Computed values

Q: What does HSE06-D3(BJ)//r2SCAN+rVV10 with a ωB97M-V cluster correction give for the reaction O-GeI3* + H → O-GeI2* + HI (ligand's removal by a hydrogen atom; following O-H* + GeI4 → O-GeI3* + HI; the grafted Ge is bonded to one O of the surface) on α-cristobalite SiO$_{2}$(101) surface with 4.9 single silanol groups/nm² (1.63 nm² surface cell) (remark: not checked against measurements)?
A: The net energy change from isolated reactants to isolated products is -0.62 eV, the ΔE$_{rxn}$ from separated reactants to products still adsorbed on the surface is -1.03 eV and the E$_{des}$ of the gas-phase product is 0.41 eV.

Q: What does HSE06 hybrid DFT give for a near-interface As vacancy at Al$_{2}$O$_{3}$ on As-terminated GaAs(001) (6.5 Å into the GaAs from interface 1, the upper As-terminated (001) face of GaAs against Al2O3, at a site bonded to 4 Ga) (remark: one site in one model; a metastable level; the defect moves or rebonds away from this site; not converged with the cell's size; this method missed its lab check)?
A: The vertical CTL from q = -2 to q = -3 with respect to the GaAs VBM is 0.81 eV, the relaxation energy after the vertical transition from charge -2 to -3 is 0.26 eV, the vertical CTL from q = -3 to q = -2 with respect to the GaAs VBM is 0.44 eV, the relaxation energy after the vertical transition from charge -3 to -2 is 0.11 eV and the configuration-coordinate difference ΔQ between the -2 and -3 charge states is 3.3 amu^½ Å.

Q: What does rev-vdW-DF2 give for H$_{2}$O$_{2}$* → 2 OH* on Cp-precovered Ir(111) (1.9 Cp/nm²) (1.61 nm² surface supercell) (remark: this method missed its lab check on clean surfaces' barriers; the layer has a lower arrangement that the search missed; the clean surface's cell may differ in width)?
A: The ΔE$_{a}$,app (covered − clean), with gas-phase reference states is -0.07 eV.

Task: estimate the ωB97M-V//ωB97X-D3(BJ) result for gaseous Ti(SiMe3)(OMe)3 (name: trimethoxo(trimethylsilyl)titanium).
Answer: weight of Si-centered 3p orbitals in the vertical-ionization hole orbital 35 %, weight of Ti-centered 3d orbitals in the vertical-ionization hole orbital 33 %, weight of C-centered 2p orbitals in the vertical-ionization hole orbital 9 %, weight of Ti-centered 4s orbitals in the vertical-ionization hole orbital 8 %, weight of H-centered 1s orbitals in the vertical-ionization hole orbital 6 % and hole-orbital weight outside the occupied free-atom shells (vertical ionization) 4 %

Q: What does r2SCAN with half a core hole give for an O atom (neighbours Ga at 1.82 Å (which has 4 O), Ga at 1.88 Å (4 O), Ga at 2.04 Å (4 O); 2.3 Å from the defect) at an O vacancy (charge 0; the missing O was bonded to 3 Ga; nearest metals Ga at 1.5 Å, Ga at 1.6 Å, Ga at 2.2 Å, Ga at 3.5 Å and Ga at 3.9 Å) in a-InGaO (In:Ga = 1:5) (spectrum broadened by 1 eV, photon energies calibrated using the experimental ZnO peak) (remark: such values missed their lab check; a learned potential made the glass)?
A: The O K-edge onset energy (σ = 0.25 Mb) is 532.55 eV, the O K-edge XAS intensity-weighted average energy (IWAE, 528–548 eV) is 539.03 eV, the oxygen K-edge absorption peak energy (1st of 3 peaks) is 536.0 eV, the energy of the 2nd of 3 maxima in the oxygen K-edge X-ray absorption spectrum is 539.6 eV and the photon energy at the 3rd of 3 O K-edge absorption maxima is 544.9 eV.

Q: What does r2SCAN+rVV10//rev-vdW-DF2 give for the surface step Si$_{2}$H$_{6}$* → SiH$_{3}$SiH$_{2}$* + H* on the Ni termination of δ-Ni$_{2}$Si(100) (cell axes b < a < c) covered beforehand with 5.7 CO per nm² (1.05 nm² surface supercell) (remark: the same calculation in rev-vdW-DF2 missed its lab check on clean surfaces' barriers; the layer rearranges into a higher form than its reference, and a lower one may exist)?
A: The activation energy of the reverse reaction from the separately adsorbed products is 0.44 eV.

Q: What does LAK on r2SCAN geometries give for a Ga atom (neighbours O at 1.81, 1.88, 1.88 and 1.89 Å; nearest metal Ga at 2.88 Å; 2.05 Å from the defect) at an O vacancy (charge +1; the missing O was bonded to 2 Ga and 2 Zn; nearest metals Zn at 1.8 Å, Zn at 1.8 Å, Ga at 2.1 Å, Ga at 2.4 Å and Ga at 3.5 Å) in a-GaZnO (Ga:Zn = 2:1) (remark: a learned potential made the glass; this form is never the stable one in HSE06)?
A: The l = 0 component of the spin population in the atom's PAW augmentation sphere is 0.001 electrons, the l = 1 projected spin population in the atom's PAW augmentation sphere is -0.001 electrons and the net spin of d character in the atom's projector augmented-wave sphere is 0.005 electrons.

Task: estimate the optB88-vdW//rev-vdW-DF2 result for MoOCl$_{4}$ on CO-precovered Mo(110) (10.7 CO/nm²) (1.12 nm² surface supercell) (remark: a rough estimate, and no saddle; the path's top lies elsewhere).
Answer: energy cost of forcing the molecule through the layer, with respect to the gas 0.50 eV

Q: What does DD-r2SCAN give for a Ga vacancy defect complexed with the H interstitial (Vac$_{Ga}$–H$_{i}$) in beta-Ga$_{2}$O$_{3}$ [No. 12] (gallium site having 4 oxygen neighbours, mean distance 1.84 Å, excess of spin-up over spin-down worth 2 μB at charge 0 and 1 μB at charge -1, charge 0 relaxed to a metastable form) (remark: one charge is never the lowest (negative U); the spin is unsure; the carrier changes its orbital on the way; the host also self-traps holes; such barriers missed their lab check, and real ones can be far lower)?
A: The E$_{b}$ (Marcus), hole capture, q = -1 is 0.02 eV.

Q: What does r2SCAN+rVV10 give for the reaction GaCl2* + H* → GaCl* + HCl(g) (elimination from an adsorbed fragment; the group's Cl leaves with the other site's H) at two bonded surface atoms (Ga-H and N-GaCl2) on otherwise bare GaN(10$\bar{1}$0) (surface cell area 1.32 nm²) (remark: the saddle covers only part of the step; the surface rearranged as it relaxed)?
A: The d(Cl–H) at the TS (bond formed) is 3.79 Å, the TS bond length of the Ga–Cl bond that is cleaved is 2.32 Å, the TS bond length of the Ga–H bond that is cleaved is 2.05 Å and the lower bound on the imaginary mode frequency at the first-order saddle point is 228 cm-1.

Q: What does rev-vdW-DF2 give for an ordered monolayer of the carboxylic acid C5H10O2 (R-COOH → RCOO* + ½ H2, R = butyl) on bare Al(111) (4.84 molecules per nm², 1 per cell) (remark: this kind of calculation missed its lab check; such changes were mostly too negative; a thicker slab binds a little more weakly)?
A: The work-function modification Δϕ due to the coating is -1.76 eV.

Q: What does DFT (PBEsol) give for an isolated Au atom on a graphene sheet under 3% in-plane biaxial tensile strain (remark: the same calculation in r2SCAN+rVV10 missed its lab check on barriers)?
A: The ΔE$_{hop}$, easy direction is 0.036 eV.

Task: estimate the RPBE result for Cu solute at the Σ9(114)[1$\bar{1}$0] STGB in bcc W (A = 0.85 nm² per solute) (remark: only its sign in r2SCAN was checked against measurements).
Answer: Rice-Wang change in work of separation per solute atom, solute at its most stable site on either fracture surface (negative if embrittling) -1.17 eV

Q: What does r2SCAN ΔSCF on r2SCAN+rVV10 geometries give for an F atom (in C5H3F6O2; bonded to C; one of 6 alike) of reacted hexafluoroacetylacetone (enol) (turned into C5H3F6O2 (with H from the slab, on Si)) on dimerized Si(100) (2×1) with a monolayer of H, one on each dimer atom (θ = 0.85 nm⁻²) (remark: not checked against measurements; other products may be lower)?
A: The core-level F 1s binding-energy shift relative to F bonded to C in gaseous Hhfac, a mean over 6 such atoms is -1.70 eV, the initial-state part of the F 1s shift (relative to F bonded to C in gaseous Hhfac, a mean over 6 such atoms) is -0.87 eV and the final-state (screening) part of the F 1s shift (relative to F bonded to C in gaseous Hhfac, a mean over 6 such atoms) is -0.83 eV.

Q: What does HSE06 hybrid DFT give for Ge replacing Si complexed with a C vacancy defect (Ge$_{Si}$–Vac$_{C}$) in 4H-SiC (hk configuration, Si(h) and C(k) sites, total magnetic moment 1 μ_B for q = +1 and 0 μ_B for q = 0)?
A: The (+1/0) donor level above the valence band is 1.72 eV and the (+1/0) donor level below the conduction band is 1.42 eV.

Task: estimate the r2SCAN+rVV10 result for a bilayer of GaSe-type GaInS2 (S-In-Ga-S from the bottom) on PtSe2 sliding from AbC AccA to AbC BaaB stacking (site order bottom to top, uppercase = anion, coherently strained layers) (remark: not checked against measurements; the shear stress is rough).
Answer: peak interlayer shear stress (out of AbC BaaB stacking) 333 MPa

Task: estimate the B3LYP-D4/C-PCM result for the fifth transition state in the aqueous cleavage of the Si-N bond of Si(OSiH3)2(NH2)-NHSiH3 (a cluster model of silicon oxynitride) by F⁻ with NH4⁺ (3 further explicit waters, etchant at 1 mol/L, its parts already together, associative path; at this point: H transfer).
Answer: r(Si–N_leaving) 1.883 Å and magnitude of the imaginary vibrational frequency 1082 cm-1

Task: estimate the r2SCAN meta-GGA result for Ca on Hf's site next to interstitial F in monoclinic HfO2 [P21/c] (net spin 1 μB at charge -2 and 0 μB at charge -3, in a metastable form at charge -2) (remark: one charge is never the lowest (negative U); the host also self-traps holes; such energies were too low in their lab check).
Answer: E$_{opt}$ (vertical), hole photoionization to the valence band from charge -2 2.75 eV

Task: estimate the r2SCAN molecular dynamics result for the recoil ejection of Zn from the surface of reconstructed OH-terminated amorphous InGaZnO$_{4}$ surface with 3.4 HF/nm² added (kick along the outward normal to the Zn atom, which has 3 Zn-O and 1 Zn-F bonds to the surface and lies 1.29 Å below the highest atom, 1.16 nm² cell at 0 K, one trajectory after a recoil of 10.38 eV, the departing fragment being the kicked atoms with any ligands that hung on them, less any that have broken away) (remark: may be off, as the trajectory didn't conserve energy well; a learned potential made the glass).
Answer: fragment magnetic moment from atomic-sphere integration, t = 194.8 fs 0.00 Bohr magnetons, fragment magnetic moment from atomic-sphere integration, t = 221.8 fs 0.00 Bohr magnetons, fragment magnetic moment from atomic-sphere integration, t = 251.83 fs 0.00 Bohr magnetons and fragment magnetic moment from atomic-sphere integration, t = 285.1 fs 0.00 Bohr magnetons

Task: estimate the ωB97X-D3(BJ) result for the gas-phase protolysis MoHCp2I + HI → MoCp2I2 + H2.
Answer: reacting Mo-H bond length in reactant 1 1.65 Å, MBO(Mo–H) for the reacting bond in the first reactant 0.83, Hirshfeld stockholder charge of the first reactant's molybdenum atom 0.39 e, length of the reacting H–I bond in the second reactant 1.61 Å and Mayer bond order of the second reactant's reacting hydrogen–iodine bond 0.99

Q: What does r2SCAN+rVV10 give for the ligand transfer F* + AlCl(CH3)2 → CH3* + AlFCl(CH3), which hands CH3 to a top Sr atom (originally bonded to 7 F) on SrF2(111) (1.29 nm² cell) (remark: not checked against measurements)?
A: The adsorption energy of the reactant in the initial state, negative when bound is -2.03 eV, the energy of reaction between the separated reactants and the separated products is 1.19 eV, the reaction energy to the adsorbed products, referenced to the separated reactants, excluding desorption is -1.01 eV and the desorption energy of the volatile product is 2.21 eV.

Q: What does LAK on r2SCAN geometries give for an O atom (bonded to 1 In, 2 Ga and 1 Zn; 3.64 Å from the defect) at an O vacancy holding one H (charge +1; as H on metal; the missing O was bonded to 1 In and 2 Zn; nearest metals Zn at 1.9 Å, In at 1.9 Å, Zn at 1.9 Å, Ga at 3.5 Å and Ga at 3.7 Å) in amorphous phase of In-Ga-Zn-O with 1:2:1 cation stoichiometry (remark: such values missed their lab check; a learned potential made the glass; includes a lasting rearrangement of the glass; the sign means little, as η is near 1)?
A: The ¹⁷O quadrupolar coupling constant C_Q is -2.53 MHz.

Task: estimate the PBEsol ΔSCF on r2SCAN+rVV10 geometries result for a C atom (bonded to 3 H and C; 2.6 Å above the adsorbate-free surface's top heavy atom; one of 2 alike) of intact adsorbed SiH2(NEt2)2 on Ru(0001), with a quarter layer of O in hcp hollows (2×2) (coverage 0.57 per nm²) (remark: its lab check passed, but had no case like this; partly dissociated, with a bond stretched by over 18%; at best metastable, as a reacted form is lower; a bond of the surface opens).
Answer: C 1s core-level binding energy relative to E$_{F}$ (calibrated against one experimental peak) 284.40 eV

Q: What does optB88-vdW//rev-vdW-DF2 give for CuCl on η2-CuAl(001), Al/Cu termination, axes chosen so that b < c < a (remark: the same calculation in rev-vdW-DF2 missed its lab check on binding energies)?
A: The ΔG of adsorption at 200 °C and a pressure of 10 Pa, harmonic adsorbate model is -2.36 eV, the ΔG of adsorption at 300 °C and a pressure of 10 Pa, harmonic adsorbate model is -2.12 eV and the ΔG of adsorption at 400 °C and a pressure of 10 Pa, harmonic adsorbate model is -1.88 eV.

Task: estimate the r2SCAN meta-GGA result for a Zn atom (bonded to 4 O; 3.11 Å from the defect) at an O vacancy holding one H (charge +1; as H on metal; the missing O was bonded to 3 In; nearest metals In at 2.0 Å, In at 2.0 Å, In at 2.2 Å, Zn at 3.3 Å and In at 3.6 Å) in a-InZnO (In:Zn = 5:1) (remark: not checked against measurements; a learned potential made the glass; without the cell's charged background, about 0.2 eV higher per unit of positive charge; with the core hole its sign may differ).
Answer: initial-state Zn 1s core-level binding energy shift relative to the Zn average in the defect-free film 0.15 eV and initial-state Zn 1s core-level binding energy shift relative to the same atom in the defect-free structure 0.13 eV

Q: What does HSE06 on r2SCAN geometries give for Be-doped 3C-SiC (F-43m) with 6.25% of the Si sites substituted (3.0×10²¹ cm⁻³) (neutral impurities periodically arranged on sites of -43m symmetry, undoped crystal's r2SCAN cell dimensions, no spin-orbit interaction) (remark: not checked against measurements; another form is close in energy, and other methods may prefer it; unreliable, as the coarse k-mesh may polarize the carriers falsely; its carriers are neither clearly free nor bound)?
A: The magnetic moment per dopant atom is 1.99 Bohr magnetons, the site-projected magnetic moment of Be is 0.11 Bohr magnetons and the magnetic moment on the neighbours of Be is 0.70 Bohr magnetons.

Q: What does TASK on r2SCAN+rVV10 geometries give for antimony-doped 2H-MoTe$_{2}$ (P63/mmc) at a doping level of 5.4×10²⁰ atoms/cm³ (2.08% Te-site substitution) (layered bulk, neutral dopants in a periodic supercell, undoped r2SCAN+rVV10 lattice parameters, without SOC) (remark: not checked against measurements)?
A: The computed band gap E$_{g}$ of the undoped host is 1.085 eV.

Q: What does r2SCAN+rVV10 + harmonic transition-state theory on rescaled r2SCAN geometries and vibrations give for diffusion of interstitial O in CoSi$_{2}$ [No. 225] (at 1 bar O$_{2}$, assuming a dilute solution and no compound formation) (remark: not checked against measurements; one saddle of the network is mostly a move of host atoms, with an assumed prefactor; one hop wasn't confirmed by a DFT saddle, so a barrier may be higher; beyond the dilute limit, so only a formal value)?
A: The log₁₀[Φ/(atoms m⁻¹ s⁻¹)] at 100 °C is 17.2, the log₁₀[Φ/(atoms m⁻¹ s⁻¹)] at 400 °C is 17.7 and the log₁₀[Φ/(atoms m⁻¹ s⁻¹)] at 800 °C is 18.1.

Task: estimate the DFT (PBEsol) result for a kink in the [011]-oriented step on the (100) surface of Co [No. 225] (Co atom with coordination number 6 (cutoff 2.94 Å) on the unreconstructed (11 $\bar{2}$ 1) vicinal surface, kink spacing 7.3 Å, terrace width 9.0 Å).
Answer: outward displacement from the bulk position normal to the vicinal surface -0.15 Å, average change from bulk in the lengths of bonds to neighboring atoms -3.0 %, centre of gravity of the occupied d states referenced to the Fermi energy -2.06 eV and on-site magnetic moment m 1.88 Bohr magnetons

Task: estimate the rev-vdW-DF2 result for the band of the Si-O stretch of OH bonded to Si (mixed with the bend of OH bonded to Si; motion of the slab's own bonds; the higher in wavenumber of 2 such; 2 modes per cell) at the reacting site before the step O-H* + MoO2Cl2 → O-MoO2Cl* + HCl on Si$_{0.5}$Ge$_{0.5}$(100) with every dimer's Si capped by OH and its Ge by H, the OH groups on alternate sides of the row (1.2 nm² supercell) (remark: not checked against measurements; one random arrangement of the alloy).
Answer: out-of-plane IR intensity per cell 8.3 km/mol

Q: What does DFT-LDA give for Pca2₁ ZrO$_{2}$ with 12.5% Sc on cation sites, compensated by vacancies on 3.12% of O sites (on a (001) polar-phase template at -2% epitaxial strain, in its own energetically favored orientation, one Zr$_{28}$Sc$_{4}$O$_{62}$ quasirandom configuration) (remark: not checked against measurements)?
A: The shortest axis of the pseudocubic unit cell is 4.924 Å, the intermediate-length cell edge in the pseudocubic setting is 5.045 Å and the length of the longest pseudocubic cell edge is 5.208 Å.

Task: estimate the ωB97X-D3(BJ) result for the product-side complex on the gas-phase ligand-exchange pathway from WO(CH$_{3}$)Cl$_{3}$ + Al(CH$_{3}$)$_{3}$ to WO(CH$_{3}$)$_{2}$Cl$_{2}$ + Al(CH$_{3}$)$_{2}$Cl (calculated as a singlet).
Answer: r_Al–Cl (bond formed during the reaction) 2.27 Å and Mayer bond order (MBO) of the Al–Cl bond created during the reaction 0.68